Q: What does GGA-PBEsol give for the (001) facet of EuIrSn2 in Cmcm (3.7 Å thick film)?
A: The calculated E_gap is 0.00 eV.

Task: estimate the GGA-PBEsol result for HgS in P42/mnm.
Answer: calculated occupied-unoccupied gap 0.000 eV

Task: estimate the OFR2 result for the neutral rhodium vacancy (12-fold site) in Rh3PtGa2 in P2/m (supercell of 24 atoms).
Answer: near-Fermi-level density of states (DOS, window half-width ≈ 0.4 eV) 0.735 states/eV per atom

Task: estimate the DFT-LDA result for the (11-20) facet of CrMoCN in P3m1 (4.2 Å thick film).
Answer: work function Φ 4.69 eV